Simulation summary

crystal & symmetry & system & functional & remark & surface energy [J/m²] \\
\hline
Sc2PBi & R-3m & (11-20) surface, 9.5 Å film & GGA-PBEsol & - & 1.27 \\
TiNbSi4 & C2/m, #12 & (001) surface, 21.5 Å film & DFT-LDA & doubtful: it includes the strain energy of another functional's geometry & 1.91 \\
Ti4InGeN2 & P-6m2, #187 & (11-20) surface, 4.5 Å film & HSE & doubtful: it includes the strain energy of another functional's geometry & 1.88 \\
Ni8Ga2Sb & C2/m & (001) surface, 16.4 Å film & PET-OMat-S (machine-learned potential) & - & 1.94 \\
TiFe2Si & Fm-3m, #225 & (110) surface, 8.0 Å film & DFT-LDA & doubtful: it includes the strain energy of another functional's geometry & 3.08 \\
HfZr2Ga2 & P4/mbm & (100) surface, 10.8 Å film & r²SCAN+SOC & doubtful: it includes the strain energy of another functional's geometry & 2.21 \\
KNaZnO2 & C2/c, #15 & (110) surface, 9.7 Å film & SCAN+rVV10 & doubtful: it includes the strain energy of another functional's geometry & 0.74 \\
Nb4V2C3 & P31m, #157 & (10-10) surface, 18.2 Å film & HISS & doubtful: it includes the strain energy of another functional's geometry & 3.42 \\
LiMgCl2Br & P2_1/m, #11 & (010) surface, 7.5 Å film & r²SCAN & - & 0.26 \\
Sn2Si3C2Ge3 & I-4m2, #119 & (100) surface, 7.5 Å film & GGA-PBEsol & doubtful: the cells may differ in a second way, such as a distortion that only some of them made, so their differences needn't come from the stated change & 0.98 \\
Sc5Pd4Au & P4/mmm & (110) surface, 9.2 Å film & HSE & doubtful: it includes the strain energy of another functional's geometry & 1.20 \\
Ca2GeS4 & Fddd & (001) surface, 3.8 Å film & r²SCAN+D3(BJ) & - & 0.56 \\
UCdO4 & Cmmm & (010) surface, 3.5 Å film & HSE & - & 0.39 \\
InAl3P2As2 & R3m, #160 & (11-20) surface, 4.0 Å film & rev-vdW-DF2 & doubtful: it includes the strain energy of another functional's geometry & 0.73 \\
Y2Cu2GeSn & P3m1, #156 & (11-20) surface, 4.4 Å film & HISS & doubtful: it includes the strain energy of another functional's geometry & 1.32 \\
Ru3Ir & P6_3/mmc, #194 & (0001) surface, 8.6 Å film & HISS & doubtful: it includes the strain energy of another functional's geometry & 3.03 \\